Calculated properties

We ran r2SCAN+SOC on a substitutional Cu impurity at the Pd site in W₂Ir₉Pd [P4/mmm, no. 123] (1 of 4 replaced) (remark: doubtful: it includes the strain energy of another functional's geometry) and found that its substitutional energy is -0.07 eV.
When Ge substituting for Sb (site 2 of 3) in Ga3AlAsSb3 [P1] (1 in 12) is calculated with r2SCAN+rVV10+SOC (remark: doubtful: it includes the strain energy of another functional's geometry), the substitutional energy is 0.70 eV.
When a substitutional Cr impurity at the Nb site (next to 5 Au and 9 Nb) in Nb₃Au₂ [I4/mmm, no. 139] (1 of 15 replaced) is calculated with HSE06 hybrid DFT (remark: doubtful), the substitutional energy is 0.94 eV.
We ran SG4 on Nb substituting for Hf in HfRhCuAl [F-43m] (1 in 8) and found that its substitutional energy is 0.87 eV.
When In substituting for Ir in VIr3 [Pm-3m] (1 in 24) is calculated with TM (remark: doubtful: it includes the strain energy of another functional's geometry), the substitutional energy is 1.35 eV.
When a substitutional Zr impurity at the Sc site in LaSc₂Ga₂ [I4/mmm, no. 139] (1 of 10 replaced) is calculated with optB88-vdW (remark: doubtful: it includes the strain energy of another functional's geometry), the substitutional energy is 0.29 eV.
We ran SevenNet-0 (machine-learned potential) on a substitutional As impurity at the O site in ScAl₂CNO [R-3m, no. 166] (1 of 8 replaced) and found that its substitutional energy is 7.65 eV.
We ran r2SCAN+D3(BJ) on Pt substituting for S (site 1 of 2) in S [P32] (1 in 27) and found that its substitutional energy is 0.84 eV.
When Sn substituting for Sb (site 1 of 2) in Ga4PAs2Sb [P3m1] (1 in 6) is calculated with r2SCAN+SOC (remark: doubtful: it includes the strain energy of another functional's geometry), the substitutional energy is 0.58 eV.
We ran PET-OMat-S (machine-learned potential) on a substitutional Ta impurity at the Hf site in HfMn [Fd-3m, no. 227] (1 of 12 replaced) and found that its substitutional energy is 0.13 eV.
We ran PET-OMat-S (machine-learned potential) on Ir substituting for Nb in A15 Nb3Al [Pm-3n] (1 in 24) and found that its substitutional energy is -1.27 eV.
When P substituting for N in Ti3AuN [Cmcm] (1 in 6) is calculated with r2SCAN meta-GGA, the substitutional energy is 2.65 eV.
When a substitutional N impurity at the C site (next to 3 Ta and 3 Ti) in TaTi₂C₃ [P-3m1, no. 164] (1 of 12 replaced) is calculated with GGA-PBEsol, the substitutional energy is -1.58 eV.
When Pb substituting for Ag in Ag2SiTe3 [Cm] (1 in 12) is calculated with WC (remark: doubtful: it includes the strain energy of another functional's geometry), the substitutional energy is 0.15 eV.
When In substituting for Ti in TiS [P63/mmc] (1 in 18) is calculated with rMS-RPBEl (remark: doubtful: it includes the strain energy of another functional's geometry), the substitutional energy is 4.15 eV.
We ran PET-MAD-S 1.6 (machine-learned potential) on a substitutional Tl impurity at the Ga site in Hf₄ZnGa [P4/mcc, no. 124] (1 of 4 replaced) and found that its substitutional energy is 1.26 eV.